DFT results

GGA-PBEsol run on ScMnRhPt intermetallic (No. 216) finished: max. atomic spin moment ms = 3.920 μB
r2SCAN-L run on wolframite-type NbScO4 (No. 13), +1% equibiaxial strain in (001) finished: strain energy = 1.780 meV per atom, average of the two in-plane principal stresses (tension taken as positive) = 2.877 GPa
DFT-LDA run on Ba2Li intermetallic (No. 140) finished: atomic volume = 44.2 A^3/atom
GGA-PBEsol run on Zn2Mg3Se2Te3 (No. 160) finished: reciprocal of the direction-averaged inverse hole effective mass = 0.295 m_0